Computed values

According to DFT (r2SCAN), Mo2 W1 [#164] ((0001) plane strained biaxially by +2.4%) has a density of electronic states g(E) within roughly 0.2 eV on either side of the Fermi level of 0.522 states/eV per atom, a Fermi velocity averaged over the Fermi surface of 7.499 10⁵ m/s, an energy relative to the unstrained structure of 26.26 meV atom⁻¹ and a mean in-plane normal stress in the tension-positive convention of 10.89 GPa. According to DFT (LDA), FeCoNi2 [Fm-3m] has a density of electronic states g(E) within roughly 0.2 eV on either side of the Fermi level of 1.774 states/eV per atom, a Fermi velocity averaged over the Fermi surface of 1.865 10⁵ m/s, a spin polarization near the Fermi level of -73.92 % and a largest on-site spin moment of 2.528 μ_B. According to DFT (r2SCAN), Ni4SiGe3 [Pm] (-1% uniaxial strain along [010]) has a density of electronic states g(E) within roughly 0.2 eV on either side of the Fermi level of 0.267 states/eV per atom, an energy relative to the unstrained structure of 0.580 meV atom⁻¹ and a uniaxial tensile stress (negative in compression) of -1.282 GPa. At the GFN1-xTB (tight binding) level, C2 Si3 [#44] (under 5 GPa) shows a density of electronic states g(E) within roughly 0.2 eV on either side of the Fermi level of 0.199 states/eV per atom. At the WC level, rock-salt zirconium monocarbide [#225] shows a density of electronic states g(E) within roughly 0.2 eV on either side of the Fermi level of 0.155 states/eV per atom and a Fermi velocity averaged over the Fermi surface of 5.563 10⁵ m/s. At the optB86b-vdW level, ordered Hf0.5Ti0.5Si [#65] shows a density of electronic states g(E) within roughly 0.2 eV on either side of the Fermi level of 0.507 states/eV per atom. According to DFT (LDA), Fe2 Ni1 [#164] has a density of electronic states g(E) within roughly 0.2 eV on either side of the Fermi level of 1.365 states/eV per atom, a Fermi velocity averaged over the Fermi surface of 2.446 10⁵ m/s, a spin polarization near the Fermi level of -10.06 % and a largest on-site spin moment of 2.228 μ_B. According to DFT-PBE, Se4 Sn1 Zr1 [#115] (under 2 GPa) has a density of electronic states g(E) within roughly 0.2 eV on either side of the Fermi level of 0.202 states/eV per atom. At the PBE+D3 level, elemental tin [#166] shows a density of electronic states g(E) within roughly 0.2 eV on either side of the Fermi level of 0.542 states/eV per atom. According to DFT-PBE, B2 YZn [#221] has a density of electronic states g(E) within roughly 0.2 eV on either side of the Fermi level of 1.132 states/eV per atom and a Fermi velocity averaged over the Fermi surface of 2.947 10⁵ m/s. At the DFT-PBE level, a sheet of NbO2 (+1.6% uniaxial strain along a shortest lattice vector) (remark: doubtful: the cells may differ in a second way, such as a distortion that only some of them made, so their differences needn't come from the stated change) shows a density of electronic states g(E) within roughly 0.2 eV on either side of the Fermi level of 0.659 states/eV per atom, an energy relative to the unstrained structure of 1.017 meV atom⁻¹ and a uniaxial stress (tension positive) of 2.000 N/m. At the rev-vdW-DF2 level, SnHfMoSe6 [P3m1] shows a density of electronic states g(E) within roughly 0.2 eV on either side of the Fermi level of 0.246 states/eV per atom. At the revTPSS level, V3Co [Pm-3n] (+1.6% biaxial strain in the (001) plane) (remark: doubtful) shows a density of electronic states g(E) within roughly 0.2 eV on either side of the Fermi level of 0.748 states/eV per atom. At the DFT-PBE level, In2 N1 Sb1 [#8] (under uniaxial strain of -3.6% in the [100] direction) (remark: doubtful: the average over energy may be far from the value at the Fermi level itself, and can even change the other way) shows a density of electronic states g(E) within roughly 0.2 eV on either side of the Fermi level of 0.167 states/eV per atom. At the DFT (LDA) level, tetragonal Nb4N3 shows a density of electronic states g(E) within roughly 0.2 eV on either side of the Fermi level of 0.403 states/eV per atom. According to DFT (LDA), rock-salt SnSb [Fm-3m] (+1% uniaxial strain along [001]) has a density of electronic states g(E) within roughly 0.2 eV on either side of the Fermi level of 0.441 states/eV per atom, a Fermi velocity averaged over the Fermi surface of 13.63 10⁵ m/s, an energy relative to the unstrained structure of 1.087 meV atom⁻¹ and a uniaxial tensile stress (negative in compression) of 1.400 GPa. According to revTPSS, B2 W0.5Mo0.5 has a density of electronic states g(E) within roughly 0.2 eV on either side of the Fermi level of 0.529 states/eV per atom. At the GFN1-xTB (tight binding) level, SnGe2Si5 [P3m1] (-1.6% biaxial strain in the (0001) plane) shows a density of electronic states g(E) within roughly 0.2 eV on either side of the Fermi level of 0.134 states/eV per atom, an energy relative to the unstrained structure of 5.852 meV atom⁻¹ and a mean in-plane normal stress in the tension-positive convention of -2.470 GPa. At the DFT (r2SCAN) level, Mo1 N2 Ti1 [#187] (under 3 GPa) shows a density of electronic states g(E) within roughly 0.2 eV on either side of the Fermi level of 0.275 states/eV per atom and a Fermi velocity averaged over the Fermi surface of 2.209 10⁵ m/s. According to DFT-PBEsol, ordered Si0.5Ge0.3Sn0.2 [#160] has a density of electronic states g(E) within roughly 0.2 eV on either side of the Fermi level of 0.192 states/eV per atom. According to r²SCAN+D3(BJ)-ATM, HfZrVN3 [P3m1] (+6.75% shear strain between [11-20] and [0001]) (remark: doubtful) has a density of electronic states g(E) within roughly 0.2 eV on either side of the Fermi level of 0.495 states/eV per atom, an energy relative to the unstrained structure of 30.12 meV atom⁻¹ and a τ_shear of 13.26 GPa. According to DFT-PBEsol, N3 Sc2 Y1 [#164] ((10-10) plane strained biaxially by -2%) has a density of electronic states g(E) within roughly 0.2 eV on either side of the Fermi level of 0.034 states/eV per atom, an energy relative to the unstrained structure of 14.23 meV atom⁻¹ and a mean in-plane normal stress in the tension-positive convention of -9.439 GPa. At the DFT (LDA) level, Cd1 H2 Li1 [#123] (under 2.5 GPa) shows a density of electronic states g(E) within roughly 0.2 eV on either side of the Fermi level of 0.158 states/eV per atom and a Fermi velocity averaged over the Fermi surface of 9.764 10⁵ m/s. At the DFT-PBE level, B1 Nb1 Ru1 [#189] shows a density of electronic states g(E) within roughly 0.2 eV on either side of the Fermi level of 0.647 states/eV per atom. According to DFT-PBE, Co5 Pd3 [#187] has a density of electronic states g(E) within roughly 0.2 eV on either side of the Fermi level of 1.083 states/eV per atom, a spin polarization near the Fermi level of -57.42 % and a largest on-site spin moment of 1.855 μ_B. At the DFT-PBEsol level, Co1 Ir1 Ni2 Si4 [#6] (under biaxial strain of +3% in the (001) plane, other dimensions fixed) shows a density of electronic states g(E) within roughly 0.2 eV on either side of the Fermi level of 0.388 states/eV per atom, an energy relative to the unstrained structure of 29.67 meV atom⁻¹ and a mean in-plane normal stress in the tension-positive convention of 11.99 GPa. According to PBE+D3(BJ), rock-salt gallium(III) arsenide has a density of electronic states g(E) within roughly 0.2 eV on either side of the Fermi level of 0.549 states/eV per atom, a Fermi velocity averaged over the Fermi surface of 9.551 10⁵ m/s and an energy difference ΔE with respect to the wurtzite phase of 242.3 meV atom⁻¹. According to DFT-PBE, Nb1 W1 [#156] has a density of electronic states g(E) within roughly 0.2 eV on either side of the Fermi level of 0.849 states/eV per atom. At the DFT (LDA) level, Ge1 Hf1 Si1 [#43] shows a density of electronic states g(E) within roughly 0.2 eV on either side of the Fermi level of 0.336 states/eV per atom. At the SCAN level, K2NiF4-type Sr2MoO4 shows a density of electronic states g(E) within roughly 0.2 eV on either side of the Fermi level of 0.331 states/eV per atom. According to DFT-PBEsol, CuNiO2 [P4/mmm] (remark: doubtful) has a density of electronic states g(E) within roughly 0.2 eV on either side of the Fermi level of 0.811 states/eV per atom and a Fermi velocity averaged over the Fermi surface of 4.277 10⁵ m/s. According to AM05, Mn2Co2N [P4/mmm] (+1% biaxial strain in the (110) plane) has a density of electronic states g(E) within roughly 0.2 eV on either side of the Fermi level of 1.231 states/eV per atom, a spin polarization near the Fermi level of -9.98 % and a largest on-site spin moment of 1.979 μ_B.